Simulation summary

amorphous SiO2 with 4.1 OH per nm², reaction O-H* + CoCp2 → O-Co(C5H5)* + CpH (CoCp2 = bis(cyclopentadienyl)cobalt) at a full inhibitor layer of (dimethylamino)trimethylsilane (bound by SiMe3(NMe2) + H* → SiC3H9* + C2H7N; 2.8 per nm²), less one molecule per cell,, 1.45 nm² cell by rev-vdW-DF2//r2SCAN+rVV10 (remark: not checked against measurements; one patch of a glass that a learned potential made; the slab has a lower form) => transition-state energy (relative to the separated reactants) 0.97 eV, activation barrier (from the adsorbed state) 1.65 eV, shift of the transition-state energy by the inhibitor (inhibited less uninhibited surface, each at its best site) 1.02 eV, reaction energy (from the separated reactants to the adsorbed products) 0.34 eV, reaction energy (from the separated reactants to the separated products) 1.29 eV
porous organosilica glass (SiCOH) with Me/Si = 2/3 (simulation cell: Si27C18O45H54), reaction Si-O + H2 → Si-H + H-O of one molecule with one Si-O bond, site selected for a low-energy activated complex, Si–O distance 1.62 Å, first shell of 3 O and 1 C for the attacked Si and 2 Si for the leaving O, Si–O–Si = 136° by PBE0-D3(BJ) on r2SCAN+rVV10 geometries (remark: barely checked against measurements; the glass is a bond-switching model; probably about 0.2 eV too low, to judge by coupled cluster on molecules) => transition-state energy (relative to the free gas and the empty glass) 2.45 eV, activation barrier (from the molecule's lowest state beside the bond) 2.57 eV
amorphous La2Si2O7, reaction La-O + H2O → La-OH + H-O of one molecule with one La-O bond, at one 2.16 Å bond picked for a low transition state, with the attacked La bonded to 6 O, and the leaving O to 3 La at angles of 127° and 138° to the bond by r2SCAN on r2SCAN+rVV10 geometries (remark: barely checked against measurements; a learned potential made the glass; probably about 0.2 eV too low, to judge by coupled cluster on molecules; the search is unsure in glasses with a metal; the attacked bond doesn't fully break; a higher saddle may lie on the way) => transition-state energy (relative to the free gas and the empty glass) -0.49 eV
amorphous MoO3 with an OH density of 4.1 nm⁻², as a model of native Mo oxide, reaction [C4H9O3P]H* + HfCl4 → [C4H9O3P]HfCl3* + HCl at a full inhibitor layer of butylphosphonic acid (bound by BuPO3H2 + OH* → PC4H10O3* + H2O; 3.4 per nm²), A = 1.46 nm² per cell by ωB97M-V//r2SCAN+rVV10 (remark: not checked against measurements; from a constrained structure, not a true saddle; one patch of a glass that a learned potential made) => transition-state energy (relative to the separated reactants) -1.17 eV
amorphous SiOCN with 11 at.% H (Si40O40N18C10H14 model), reaction Si-N + HCl → Si-Cl + H-N of one molecule with one Si-N bond, one typical 1.72 Å Si–N bond, bonded neighbours: 2 O and 2 N for the target Si, 3 Si for the outgoing N, whose back-bonds lie at 122° and 127° to the bond by PBE0-D3(BJ) on r2SCAN+rVV10 geometries (remark: barely checked against measurements; the glass is a bond-switching model; probably about 0.2 eV too low, to judge by coupled cluster on molecules; the attacked bond doesn't fully break) => transition-state energy (relative to the free gas and the empty glass) 1.48 eV, activation barrier (from the molecule's lowest state beside the bond) 0.95 eV
amorphous Al2O3 film surface with an areal OH density of 7.2/nm², reaction MoO2Br2 → MoO2Br* + Br* at a full inhibitor layer of acetylacetone (enol) (bound by Hacac + OH* → C5H7O2* + H2O; 3.6 per nm²), less one molecule per cell,, A = 1.11 nm² per cell by optB88-vdW//r2SCAN+rVV10 (remark: not checked against measurements; from a constrained structure, not a true saddle; one patch of a glass that a learned potential made; the slab has a lower form) => transition-state energy (relative to the separated reactants) 0.00 eV, activation barrier (from the adsorbed state) 1.07 eV, shift of the transition-state energy by the inhibitor (inhibited less uninhibited surface, each at its best site) 0.35 eV
NH2/NH-terminated amorphous Si3N4 (4.3 NH2/nm², 4.3 NH/nm²), reaction Mo(CO)6 → MoC6O6(NH2)* (in which the surface's Si-N bond parts, with what it took from the surface in brackets) at a full inhibitor layer of 2,2,6,6-tetramethyl-3,5-heptanedione (enol) (bound by Hthd + NH2* → C11H19O2* + NH3; 1.7 per nm²), A = 1.16 nm² per cell by rev-vdW-DF2//r2SCAN+rVV10 (remark: not checked against measurements; from a constrained structure, not a true saddle; its edge-sharing tetrahedra may be unusually reactive; one patch of a glass that a learned potential made; the slab has a lower form) => transition-state energy (relative to the separated reactants) 4.37 eV, activation barrier (from the adsorbed state) 4.71 eV, shift of the transition-state energy by the inhibitor (inhibited less uninhibited surface, each at its best site) 3.33 eV
amorphous TiO2 film surface with an areal OH density of 4.1/nm², reaction [C6H5N]H* + Hf(NMe2)4 → [C6H5N]Hf(NMe2)3* + HNMe2 (Hf(NMe2)4 = tetrakis(dimethylamido)hafnium) at a full inhibitor layer of aniline (bound by aniline + OH* → C6H6N* + H2O; 2.7 per nm²), A = 1.46 nm² per cell by optB88-vdW//r2SCAN+rVV10 (remark: not checked against measurements; one patch of a glass that a learned potential made) => transition-state energy (relative to the separated reactants) -0.75 eV, activation barrier (from the adsorbed state) 1.74 eV, reaction energy (from the separated reactants to the adsorbed products) -1.80 eV, reaction energy (from the separated reactants to the separated products) -1.05 eV
amorphous carbon-doped silicon oxide (SiCOH) with a methyl/Si molar ratio of unity (represented by Si22C22O33H66), reaction Si-CH3 + HCl → Si-Cl + CH4 of one molecule with one Si-CH3 bond, attack at the Si of one SiO2C2 unit, 1.85 Å bond picked for low saddle-point energy, leaving C attached to 3 H and 1 Si at 111°, 111° and 113° to this bond by PBE0-D3(BJ) on r2SCAN+rVV10 geometries (remark: barely checked against measurements; the glass is a bond-switching model; probably about 0.2 eV too low, to judge by coupled cluster on molecules) => transition-state energy (relative to the free gas and the empty glass) 1.25 eV, activation barrier (from the molecule's lowest state beside the bond) 1.59 eV
bare Mo(110) slab, reaction Mo(NMe2)4 → Mo(NMe2)3* + NMe2* (Mo(NMe2)4 = tetrakis(dimethylamido)molybdenum) at a full inhibitor layer of butanethiol (bound by BuSH → C4H9S* + ½ H2; 5.9 per nm²), A = 1.54 nm² per cell by r2SCAN+rVV10 (remark: not checked against measurements; a surface atom is drawn up, over an unknown barrier; from a constrained structure, not a true saddle) => transition-state energy (relative to the separated reactants) 7.00 eV, activation barrier (from the adsorbed state) 7.45 eV, shift of the transition-state energy by the inhibitor (inhibited less uninhibited surface, each at its best site) 11.27 eV
bare Ru(0001), reaction C5HF6O2* + H2O → Hhfac + OH* at a full inhibitor layer of hexafluoroacetylacetone (enol) (bound by Hhfac → C5HO2F6* + ½ H2; 2.5 per nm²), 1.57 nm² cell by RPBE//r2SCAN+rVV10 (remark: r2SCAN+rVV10 missed its lab check on layers' densities and losses) => transition-state energy (relative to the separated reactants) 0.82 eV, reaction energy (from the separated reactants to the adsorbed products) 0.82 eV, reaction energy (from the separated reactants to the separated products) -1.52 eV, desorption energy of the gaseous product -2.34 eV
bare TiN(100), reaction MoO2Cl2 → MoO2Cl* + Cl* at a full inhibitor layer of trimethoxy(phenyl)silane (bound by SiPh(OMe)3 → SiC8H11O2* + CH3O*; 1.1 per nm²), less one molecule per cell,, 1.78 nm² cell by r2SCAN+rVV10 (remark: not checked against measurements) => transition-state energy (relative to the separated reactants) -4.46 eV, activation barrier (from the adsorbed state) 0.64 eV, shift of the transition-state energy by the inhibitor (inhibited less uninhibited surface, each at its best site) -0.50 eV, reaction energy (from the separated reactants to the adsorbed products) -4.83 eV